Calculated properties

| Crystal | Case | Functional | Remark | Result |
|---|---|---|---|---|
| single H_Ru defect on a site 0.8 Å under the stepped (10-15) surface of Ru | H at the vacancy edge, cost of creating the vacancy included | BEEF-vdW on rescaled rev-vdW-DF2 geometries | the same calculation in rev-vdW-DF2 missed its lab check on pure metals; metastable, as the impurity lies lower away from the site | E_f(H_Ru) with μ_H = ½ E(H2, g) and μ_Ru from bulk Ru 1.12 eV; segregation energy ΔE_seg referenced to a like site 3.9 Å beneath the surface (negative values favour this site) -1.51 eV |
| Rh in place of one Mo atom 2.5 Å below the Mo(111) surface | - | rev-vdW-DF2 | this method missed its lab check on pure metals | Rh_Mo defect formation energy with chemical potentials from solid Rh and solid Mo 0.62 eV; segregation energy ΔE_seg referenced to a like site 5.2 Å beneath the surface (negative values favour this site) 0.01 eV |
| amorphous Ru50Ti50 with one Ru atom replaced by Re | arithmetic mean over sites | r2SCAN | not checked against measurements; a learned potential made the glass | energy of substitution with Re and Ru chemical potentials taken from the bulk elements 0.61 eV |
| S in place of one Ta atom 0.9 Å below the N-terminated ε-TaN(10-11) surface | S relaxes off the site | BEEF-vdW on rescaled rev-vdW-DF2 geometries | the same calculation in rev-vdW-DF2 missed its lab check on pure metals; metastable, as the impurity lies over 1 eV lower away from the site | S_Ta defect formation energy with chemical potentials from gas-phase H2S minus H2 for S and the elemental solid for Ta 2.01 eV; segregation energy ΔE_seg referenced to a like site 3.3 Å beneath the surface (negative values favour this site) -3.12 eV |
| Rh substituting for one Ir atom in the outermost plane of stepped Ir(211) | - | rev-vdW-DF2 | this method missed its lab check on pure metals | Rh_Ir defect formation energy with chemical potentials from solid Rh and solid Ir -0.35 eV; segregation energy ΔE_seg referenced to a like site 4.6 Å beneath the surface (negative values favour this site) -0.28 eV |
| single Mg-for-Si substitution 4.5 Å deep in the Mo/Si-terminated (110) slab of tetragonal MoSi2 | - | RPBE on rescaled rev-vdW-DF2 geometries | the same calculation in rev-vdW-DF2 missed its lab check on pure metals | Mg_Si defect formation energy with chemical potentials from solid Mg and solid Si 1.51 eV |
| Pd in place of one Si atom 4.5 Å below the Si-terminated IrSi(011) surface | axes b < a < c | BEEF-vdW on rescaled rev-vdW-DF2 geometries | the same calculation in rev-vdW-DF2 missed its lab check on pure metals; a whole plane shifted sideways, so it may depend on the slab's size | Pd_Si defect formation energy with chemical potentials from solid Pd and solid Si 3.12 eV |
| amorphous Ru50Ti50 with one Ti atom replaced by Pt | arithmetic mean over sites | r2SCAN | not checked against measurements; a learned potential made the glass; only 1 site gave a value | energy of substitution with Pt and Ti chemical potentials taken from the bulk elements -0.05 eV |
| one Pd atom filling a single Ta vacancy 3.3 Å beneath the Si-terminated (10-12) facet of TaSi2 | - | BEEF-vdW on rescaled rev-vdW-DF2 geometries | the same calculation in rev-vdW-DF2 missed its lab check on pure metals | Pd_Ta defect formation energy with chemical potentials from solid Pd and solid Ta 1.52 eV; segregation energy ΔE_seg referenced to a like site 4.2 Å beneath the surface (negative values favour this site) -0.44 eV |
| Ir_Rh defect 4.3 Å below the Rh(111) surface | - | BEEF-vdW on rescaled rev-vdW-DF2 geometries | the same calculation in rev-vdW-DF2 missed its lab check on pure metals | Ir_Rh defect formation energy with chemical potentials from solid Ir and solid Rh -0.06 eV |
| amorphous Ni60Nb40 with one Ni atom replaced by Nb | arithmetic mean over sites | r2SCAN | not checked against measurements; a learned potential made the glass; only 2 sites gave a value | energy of substitution with Nb and Ni chemical potentials taken from the bulk elements 1.06 eV |
| Sc_Cu defect 1.2 Å below the Cu(110) surface | - | BEEF-vdW on rescaled rev-vdW-DF2 geometries | the same calculation in rev-vdW-DF2 missed its lab check on pure metals | Sc_Cu defect formation energy with chemical potentials from solid Sc and solid Cu -0.42 eV; segregation energy ΔE_seg referenced to a like site 3.7 Å beneath the surface (negative values favour this site) -0.23 eV |